| Formula | Symmetry | System | Method | Result |
|---|---|---|---|---|
| orthorhombic In<sub>2</sub>Al<sub>2</sub>NP<sub>3</sub> | Pmm2 | -3% axial strain in the [010] direction | HSE06 hybrid DFT | calculated E<sub>g</sub>^dir 0.839 eV; E<sub>strain</sub> 8.260 meV/atom; uniaxial stress (+ tensile, − compressive) -4.495 GPa |
| monoclinic PtAl<sub>7</sub> | P2/m | - | HSE06 hybrid DFT | lowest q = 0 optical phonon frequency ν<sub>opt</sub> (minus sign if imaginary) 65.84 cm⁻¹ |
| orthorhombic ZrTiGe<sub>2</sub>O<sub>8</sub> | Immm | at 2.5 GPa | DD-r2SCANH | calculated E<sub>g</sub>^dir 3.889 eV |
| monoclinic aluminium sulphide | C2/m | - | r2SCAN-L | E − E(I41md) 8.66 meV/atom |
| tetragonal Ga<sub>2</sub>GeS | I-42d | at 4 GPa | MS2 | V/N 21.1 Å³ per atom |
| hexagonal CrGe<sub>2</sub> | P6<sub>2</sub>22 | - | r2SCAN meta-GGA | lowest q = 0 optical phonon frequency ν<sub>opt</sub> (minus sign if imaginary) 118.8 cm⁻¹ |
| SrPb3S4 | R-3m | -0.5% uniaxial strain along [1-100] | PET-OMAD-S (machine-learned potential) | E<sub>strain</sub> 0.098 meV/atom; uniaxial stress (+ tensile, − compressive) -0.246 GPa |
| rhombohedral barium hexafluorostannate | R-3m | +2% axial strain in the [11-20] direction | HSE06 hybrid DFT | calculated E<sub>g</sub>^dir 7.606 eV; E<sub>strain</sub> 0.992 meV/atom; uniaxial stress (+ tensile, − compressive) 0.999 GPa |